Simulation summary

Crystal  Symmetry  Functional  Result
CoPt  Pmma  DFT (r2SCAN)  3d-projected local density of states at the Fermi level per eV per cobalt atom 0.89; 5d-projected local density of states at the Fermi level per eV per platinum atom 0.26
Y₂Cr₄Al₃C₃  C2/c, monoclinic  DFT (r2SCAN)  4d-projected local density of states at the Fermi level per eV per yttrium atom 0.29; 3d-projected local density of states at the Fermi level per eV per chromium atom 0.73; 3p-projected local density of states at the Fermi level per eV per aluminum atom 0.18; 2p-projected local density of states at the Fermi level per eV per carbon atom 0.16